Calculated properties

orthorhombic cesium perrhenate by r2SCAN => r2SCAN electronic dielectric constant 2.61
Th2RhSi3 in Imm2 by phonons alone in PBEsol, at 300 K => 300 K mean free path of conduction electrons 6.1 nm
Ca3SnTe4 (calcium tin telluride) in I4/mmm, No. 139 by r²SCAN+rVV10 => theoretical E_P at the smallest direct gap 8.61 eV
boron sulfide (B2S3) in P21/c, No. 14 by r²SCAN+rVV10 with independent particles and HSE06's gap, at 589 nm => birefringence at 589 nm (if below the direct band gap) 0.737, sub-direct-gap refractive index n(589 nm) 2.31
B2 MgAg by PBEsol => phonon-limited electrical resistivity at 300 K in the lowest-resistivity direction 3.74 μΩ·cm, maximum-to-minimum directional resistivity ratio 1.00, resistivity of a square wire of width 8 nm at 300 K 12.8 μΩ·cm
Tl4SeCl2 in I-42d, No. 122 by DD-r²SCANH with spin-orbit coupling => smallest vertical gap relative to the band gap E_g, both from DD-r2SCANH 0.18 eV
I-Cu2WS4 in I-42m by r²SCAN+D4, averaged at 300 K => mean hole effective mass m_h* 1.33 m_e
LaRu2IrSi2 in Cmmm by r2SCAN => ρ 9.78 g/cc, atomization energy per atom 6.31 eV atom⁻¹, DOS(E_F) 0.495 per eV per atom
SrZn2P2 (strontium zinc phosphide) in P-3m1, No. 164 by r2SCAN => r2SCAN lattice thermal conductivity for 50 nm grains normalized to the bulk value at 300 K 49 %
2H-molybdenum disulfide in P63/mmc, No. 194 by r2SCAN => smallest direct gap of the r2SCAN band structure underlying the model 1.74 eV
Li3OF in R-3m by r2SCAN => net spin moment 0.00 μB per atom
rubidium aluminum molybdate (RbAlMo2O8) in P-3m1, No. 164 by HSE06 => net spin moment 0.00 μB per atom
Ni3Si7P10 in C222, No. 21 by r2SCAN => maximum local magnetic moment 0.47 μB, J_s 0.00 T, absolute value of the spin polarization at E_F 0.0 %, lowest energy among non-FM spin configurations, referenced to FM -13 meV per magnetic atom
TiRhZn in P4/mmm by PBE => formation enthalpy -0.58 eV atom⁻¹
ordered Na0.5Li2.5N in P6/mmm, No. 191 by r2SCAN => ρ 1.47 g/cc, energy above the convex hull of competing phases 44 meV/atom, atomization energy per atom 2.66 eV atom⁻¹
CsGaOI2 in Pbcm by r2SCAN => volume per atom 35.5 Å3/atom